{"compound": "Ba2ZrTiO6", "space_group": "P4/mmm", "system": "started as P4/mmm", "method": "MACE-MPA-0 (machine-learned potential)", "ΔE_f [eV per atom]": -3.28}
{"compound": "SrPbZrRuO6", "space_group": "I-4", "method": "MACE-MPA-0 (machine-learned potential)", "ΔE_f [eV per atom]": -2.26}
{"compound": "Ca3AsPO8", "space_group": "R3m", "method": "GGA-PBEsol", "ΔE_f [eV per atom]": -2.65}
{"compound": "TiNbN2", "space_group": "Fd-3m", "method": "LDA", "remark": "doubtful: it includes the strain energy of another functional's geometry", "ΔE_f [eV per atom]": -1.80}
{"compound": "CuGaSn", "space_group": "I4mm", "method": "AM05", "ΔE_f [eV per atom]": 0.07}
{"compound": "tantalum niobium nitride (TaNbN2)", "space_group": "P-3m1", "system": "ordered P-3m1 structure with 12% unlike-atom pairs", "method": "PET-MAD-S 1.6 (machine-learned potential)", "ΔE_f [eV per atom]": -1.30}
{"compound": "HfZrGe2O8", "space_group": "I-4m2", "method": "SevenNet-0+D3(BJ) (machine-learned potential)", "ΔE_f [eV per atom]": -2.64}
{"compound": "Sr4RhTaO8", "space_group": "C2/m", "method": "GGA-PBE", "remark": "doubtful: it includes the strain energy of another functional's geometry", "ΔE_f [eV per atom]": -2.75}
{"compound": "strontium cobalt phosphide (SrCo8P5)", "space_group": "Pmmn", "method": "GGA-PBE", "ΔE_f [eV per atom]": -0.67}
{"compound": "Co-Ni-Cu compound CoNi2Cu", "space_group": "P3m1", "method": "GGA-PBEsol", "ΔE_f [eV per atom]": 0.05}
{"compound": "manganese iron germanide (MnFeGe4)", "space_group": "I422", "method": "GGA-PBEsol", "ΔE_f [eV per atom]": -0.15}
{"compound": "NaHgAsS3", "space_group": "Cc", "method": "GGA-PBE", "ΔE_f [eV per atom]": -0.43}
{"compound": "rock-salt YSb", "method": "GGA-PBE", "ΔE_f [eV per atom]": -1.19, "experimental value": "formation enthalpy -53 kcal/mol (NaCl type)"}
{"compound": "CdMnSSe", "space_group": "Cm", "method": "GGA-PBEsol", "ΔE_f [eV per atom]": -0.45}
{"compound": "SnZnSSe", "space_group": "R3m", "method": "LDA", "ΔE_f [eV per atom]": -0.46}
{"compound": "NaCl-type SrO", "method": "LDA", "ΔE_f [eV per atom]": -3.12, "experimental value": "formation enthalpy -592 kJ/mol, or -3.068 eV/atom (NaCl type, 298 K)"}